First-principles data

Be2SnSiAs4 (I-4); Boltzmann equation in r2SCAN; fractional contribution of intermode tunnelling to κph at T = 300 K from the phonon Boltzmann equation in r2SCAN 0.12 %; highest-to-lowest directional ratio of lattice thermal conductivity κl at 300 K obtained by solving the BTE with r2SCAN force constants 1.22; lattice thermal conductivity along the least conductive direction at 300 K (BTE, r2SCAN) 30.19 W/(m·K); r2SCAN BTE mode-averaged phonon linewidth normalized by frequency at 300 K 0.34 %; κl,avg (300 K, phonon BTE, r2SCAN) 34.70 W/(m·K)
Cd2GeS4 (#121); Boltzmann equation in r2SCAN; fractional contribution of intermode tunnelling to κph at T = 300 K from the phonon Boltzmann equation in r2SCAN 1.56 %; highest-to-lowest directional ratio of lattice thermal conductivity κl at 300 K obtained by solving the BTE with r2SCAN force constants 1.51; lattice thermal conductivity along the least conductive direction at 300 K (BTE, r2SCAN) 3.61 W/(m·K); r2SCAN BTE mode-averaged phonon linewidth normalized by frequency at 300 K 1.98 %; average lattice thermal conductivity at 300 K (r2SCAN) 4.23 W/(m·K)
Ge2Se3 (R-3m); Boltzmann equation in r2SCAN+rVV10; fractional contribution of intermode tunnelling to κph at T = 300 K from the phonon Boltzmann equation in r2SCAN 4.00 %; mode-averaged phonon linewidth normalized by frequency at 300 K in r2SCAN with van der Waals corrections 2.5 %
calcium gallogermanate (#5); Boltzmann equation in r2SCAN; fractional contribution of intermode tunnelling to κph at T = 300 K from the phonon Boltzmann equation in r2SCAN 52.88 %; highest-to-lowest directional ratio of lattice thermal conductivity κl at 300 K obtained by solving the BTE with r2SCAN force constants 1.35; lattice thermal conductivity along the least conductive direction at 300 K (BTE, r2SCAN) 1.20 W/(m·K); r2SCAN BTE mode-averaged phonon linewidth normalized by frequency at 300 K 5.11 %; κl,avg (300 K, phonon BTE, r2SCAN) 1.38 W/(m·K); average lattice thermal conductivity at 300 K for a grain size of 20 nm (r2SCAN) 1.25 W/(m·K)
CZTS (#82); Boltzmann equation in r2SCAN; fractional contribution of intermode tunnelling to κph at T = 300 K from the phonon Boltzmann equation in r2SCAN 1.44 %; highest-to-lowest directional ratio of lattice thermal conductivity κl at 300 K obtained by solving the BTE with r2SCAN force constants 1.03; lattice thermal conductivity along the least conductive direction at 300 K (BTE, r2SCAN) 9.33 W/(m·K); r2SCAN BTE mode-averaged phonon linewidth normalized by frequency at 300 K 2.09 %; κl,avg (300 K, phonon BTE, r2SCAN) 9.43 W/(m·K); average lattice thermal conductivity at 300 K for a grain size of 20 nm (r2SCAN) 1.85 W/(m·K); vs measured: thermal conductivity = 4.72 W/(m K) (300 K)
AgCuMgSiTe4 (#82); Boltzmann equation in r2SCAN+rVV10; fractional contribution of intermode tunnelling to κph at T = 300 K from the phonon Boltzmann equation in r2SCAN 3.00 %; highest-to-lowest directional ratio of lattice thermal conductivity κl at 300 K obtained by solving the BTE with r2SCAN force constants 1.36; lattice thermal conductivity along the least conductive direction at 300 K (BTE, r2SCAN) 1.82 W/(m·K); r2SCAN BTE mode-averaged phonon linewidth normalized by frequency at 300 K 2.22 %; κl,avg (300 K, phonon BTE, r2SCAN) 2.26 W/(m·K)
ordoñezite (zinc antimonate); Boltzmann equation in r2SCAN; fractional contribution of intermode tunnelling to κph at T = 300 K from the phonon Boltzmann equation in r2SCAN 1.88 %; highest-to-lowest directional ratio of lattice thermal conductivity κl at 300 K obtained by solving the BTE with r2SCAN force constants 1.05; lattice thermal conductivity along the least conductive direction at 300 K (BTE, r2SCAN) 18.97 W/(m·K); r2SCAN BTE mode-averaged phonon linewidth normalized by frequency at 300 K 1.05 %; κl,avg (300 K, phonon BTE, r2SCAN) 19.25 W/(m·K); average lattice thermal conductivity at 300 K for a grain size of 50 nm (r2SCAN) 8.6 W/(m·K)
In6IrO12 (#148); Boltzmann equation in r2SCAN; fractional contribution of intermode tunnelling to κph at T = 300 K from the phonon Boltzmann equation in r2SCAN 14.14 %; mean phonon Γ/ω (r2SCAN, 300 K) 3.1 %
Ca5Ga2As6 (Pbam); Boltzmann equation in r2SCAN; fractional contribution of intermode tunnelling to κph at T = 300 K from the phonon Boltzmann equation in r2SCAN 10.12 %; highest-to-lowest directional ratio of lattice thermal conductivity κl at 300 K obtained by solving the BTE with r2SCAN force constants 1.95; lattice thermal conductivity along the least conductive direction at 300 K (BTE, r2SCAN) 1.96 W/(m·K); mean phonon Γ/ω (r2SCAN, 300 K) 1.5 %; κl,avg (300 K, phonon BTE, r2SCAN) 2.62 W/(m·K)
BaMnTeO6 (#149); Boltzmann equation in r2SCAN; fractional contribution of intermode tunnelling to κph at T = 300 K from the phonon Boltzmann equation in r2SCAN 1.82 %; mean phonon Γ/ω (r2SCAN, 300 K) 0.9 %
HfGe2O6 (#136); Boltzmann equation in r2SCAN; fractional contribution of intermode tunnelling to κph at T = 300 K from the phonon Boltzmann equation in r2SCAN 5.06 %; highest-to-lowest directional ratio of lattice thermal conductivity κl at 300 K obtained by solving the BTE with r2SCAN force constants 1.10; κ_lat along the lowest-conductivity axis (T = 300 K, r²SCAN) 10.9 W/(m·K); r2SCAN BTE mode-averaged phonon linewidth normalized by frequency at 300 K 1.69 %; κl,avg (300 K, phonon BTE, r2SCAN) 11.29 W/(m·K)
CuBSeS (#9); Boltzmann equation in r2SCAN; fractional contribution of intermode tunnelling to κph at T = 300 K from the phonon Boltzmann equation in r2SCAN 1.60 %; highest-to-lowest directional ratio of lattice thermal conductivity κl at 300 K obtained by solving the BTE with r2SCAN force constants 1.28; lattice thermal conductivity along the least conductive direction at 300 K (BTE, r2SCAN) 7.03 W/(m·K); r2SCAN BTE mode-averaged phonon linewidth normalized by frequency at 300 K 1.65 %; κl,avg (300 K, phonon BTE, r2SCAN) 7.97 W/(m·K)